First-principles data

ilmenite-type CuVO3 (space group R-3, #148) by r²SCAN's bands fitted to HSE06's (with spin-orbit coupling) => band gap of the bands used, in HSE06 with spin-orbit coupling 1.43 eV
chalcopyrite CdSiAs2 (space group I-42d, #122) by r²SCAN's bands fitted to HSE06's (with spin-orbit coupling) => band gap of the bands used, in HSE06 with spin-orbit coupling 1.51 eV
La(CN2)Cl (space group P21/m, #11) by r²SCAN's bands fitted to HSE06's (with spin-orbit coupling) => band gap of the bands used, in HSE06 with spin-orbit coupling 4.64 eV
Ag2ZnSnTe4 (space group I-4, #82) by r²SCAN's bands fitted to HSE06's (with spin-orbit coupling) => band gap of the bands used, in HSE06 with spin-orbit coupling 0.71 eV
ordered ZnSe0.25S0.75 (space group R3m, #160) by r²SCAN's bands fitted to HSE06's (with spin-orbit coupling) => band gap of the bands used, in HSE06 with spin-orbit coupling 2.65 eV
RuGa2 (space group Fddd, #70) by r²SCAN's bands fitted to HSE06's (with spin-orbit coupling) => band gap of the bands used, in HSE06 with spin-orbit coupling 0.60 eV
CdInPSe (space group R3m, #160) by r²SCAN's bands fitted to HSE06's (with spin-orbit coupling) => band gap of the bands used, in HSE06 with spin-orbit coupling 1.23 eV
GaAl2N3 (space group Cmc21), temperature: 600, bands: hse06, carriers: holes, doping: 19 by r²SCAN's bands fitted to HSE06's (with spin-orbit coupling) => band gap of the bands used, in HSE06 with spin-orbit coupling 4.78 eV
chalcopyrite BeSnP2 by r²SCAN's bands fitted to HSE06's (with spin-orbit coupling) => band gap of the bands used, in HSE06 with spin-orbit coupling 1.58 eV
Y3CuSnSe7 (space group P63, #173) by r²SCAN's bands fitted to HSE06's (with spin-orbit coupling) => band gap of the bands used, in HSE06 with spin-orbit coupling 1.87 eV
BiInSe3 (space group P21/m) by r²SCAN's bands fitted to HSE06's (with spin-orbit coupling) => band gap of the bands used, in HSE06 with spin-orbit coupling 1.00 eV
Ag2InAlSe4 (space group I-4, #82), temperature: 600, bands: hse06, carriers: holes, doping: 19 by r²SCAN's bands fitted to HSE06's (with spin-orbit coupling) => band gap of the bands used, in HSE06 with spin-orbit coupling 1.57 eV
SrPdTeO6 (space group P312, #149) by r²SCAN's bands fitted to HSE06's (with spin-orbit coupling) => band gap of the bands used, in HSE06 with spin-orbit coupling 3.41 eV
Tl2Cu2ZrTe4 (space group C222, #21) by r²SCAN's bands fitted to HSE06's (with spin-orbit coupling) => band gap of the bands used, in HSE06 with spin-orbit coupling 0.82 eV
HfTeSe4 (space group P2/m, #10) by r²SCAN's bands fitted to HSE06's (with spin-orbit coupling) => band gap of the bands used, in HSE06 with spin-orbit coupling 1.08 eV
AgGaGeS4 (space group I-4, #82) by r²SCAN's bands fitted to HSE06's (with spin-orbit coupling) => band gap of the bands used, in HSE06 with spin-orbit coupling 3.06 eV
Na3InO3 (space group P21/c, #14), temperature: 900, bands: hse06, carriers: electrons, doping: 19 by r²SCAN's bands fitted to HSE06's (with spin-orbit coupling) => band gap of the bands used, in HSE06 with spin-orbit coupling 3.12 eV
As2TeSe2 (space group C2/m, #12) by r²SCAN's bands fitted to HSE06's (with spin-orbit coupling) => band gap of the bands used, in HSE06 with spin-orbit coupling 0.92 eV
In2GeS (space group I-42d, #122) by r²SCAN's bands fitted to HSE06's (with spin-orbit coupling) => band gap of the bands used, in HSE06 with spin-orbit coupling 0.70 eV
BeGeAs2 (space group I-42d, #122) by r²SCAN's bands fitted to HSE06's (with spin-orbit coupling) => band gap of the bands used, in HSE06 with spin-orbit coupling 1.19 eV
BaLaCuTe3 (space group Pnma, #62) by r²SCAN's bands fitted to HSE06's (with spin-orbit coupling) => band gap of the bands used, in HSE06 with spin-orbit coupling 1.17 eV
shirokshinite (KNaMg2Si4O10F2) by r²SCAN's bands fitted to HSE06's (with spin-orbit coupling) => band gap of the bands used, in HSE06 with spin-orbit coupling 7.28 eV
Cu2ZnSiTeS3 (space group Cm, #8) by r²SCAN's bands fitted to HSE06's (with spin-orbit coupling) => band gap of the bands used, in HSE06 with spin-orbit coupling 1.84 eV
ternary skutterudite Rh2Ge3S3 (space group R-3) by r²SCAN's bands fitted to HSE06's (with spin-orbit coupling) => band gap of the bands used, in HSE06 with spin-orbit coupling 1.13 eV